Calculated properties

A two-dimensional structure of Sb4SeTe5 (P2/m, #10) (1L) was studied in MACE-MPA-0+D3(BJ) (machine-learned potential), where its cleavage energy E_cl equals 0.48 J m⁻².